First-principles data

r2SCAN run on Ca2VO4 (I4/mmm) finished: magnetic moment per atom = 0.1 μ_B/atom
LDA run on U2RhIn8 (P4/mmm, tetragonal) (remark: not the ground state) finished: magnetic moment per atom = 0.4 μ_B/atom
r2SCAN run on Fe3IrSi4 (R3, rhombohedral) finished: magnetic moment per atom = 0.4 μ_B/atom
LDA run on Hf2FeIr2NiAl2 (P-4m2, tetragonal) finished: magnetic moment per atom = 0.0 μ_B/atom
PBEsol+SOC run on Mg2MoInO6 (R3, rhombohedral) finished: magnetic moment per atom = 0.1 μ_B/atom
HSE06 run on Fe2MnB2 (P4/mbm, tetragonal) finished: magnetic moment per atom = 1.5 μ_B/atom
HSE06 run on Li3NpSe4 (Fmmm, orthorhombic) finished: magnetic moment per atom = 0.2 μ_B/atom
r2SCAN run on TiCu2 (Cmcm, orthorhombic) finished: magnetic moment per atom = 0.4 μ_B/atom
HSE06 run on Ti3VCrN5 (R3m, rhombohedral), -1% biaxial strain in the (0001) plane finished: magnetic moment per atom = 0.4 μ_B/atom
r2SCAN run on V2Hf2O7 (C2/m, monoclinic) finished: magnetic moment per atom = 0.4 μ_B/atom
r2SCAN run on K2NaUBr6 (Fm-3m, cubic) finished: magnetic moment per atom = 0.3 μ_B/atom
PBEsol run on Mn2Fe5Zn (I4/mmm) (remark: doubtful) finished: magnetic moment per atom = 0.8 μ_B/atom
HSEsol run on MnSO4 (manganese sulphate) (Cmcm, orthorhombic), -1.2% biaxial strain in the (001) plane finished: magnetic moment per atom = 0.8 μ_B/atom
r2SCAN run on RuAg2Cu3 (P3m1) finished: magnetic moment per atom = 0.2 μ_B/atom
AM05 run on Mn2Fe3Pt5 (P4/mmm, tetragonal) (remark: not the ground state) finished: magnetic moment per atom = 1.8 μ_B/atom
PBEsol run on Fe9Al8In4 (P1) finished: magnetic moment per atom = 0.7 μ_B/atom
r2SCAN run on CrNi6Sb (P4/mmm, tetragonal) (remark: doubtful: the cells may be in different spin or electronic states, so their differences needn't come from the stated change) finished: magnetic moment per atom = 0.4 μ_B/atom
r²SCAN+rVV10 run on Co2Ag3Al3 (P4/mmm), at 7.5 GPa finished: magnetic moment per atom = 0.2 μ_B/atom
r2SCAN run on CoB2O4 (cobalt metaborate) (C2/c, monoclinic), spins parallel finished: magnetic moment per atom = 0.4 μ_B/atom
vdW-DF2 run on PuCoC2 (Amm2, orthorhombic), +2.25% biaxial strain in the (001) plane, other dimensions held finished: magnetic moment per atom = 1.2 μ_B/atom
LAK run on Cu3Co4Ni5 (Pmm2, orthorhombic) finished: magnetic moment per atom = 0.9 μ_B/atom
HSE06 run on NaCrO2 (sodium chromium oxide) (C2/m, monoclinic) finished: magnetic moment per atom = 0.0 μ_B/atom
PBEsol+SOC run on YFe3Ni2 (P6/mmm, hexagonal) finished: magnetic moment per atom = 1.2 μ_B/atom
r2SCAN run on Co4PtPd4 (I4/mmm, tetragonal) finished: magnetic moment per atom = 1.0 μ_B/atom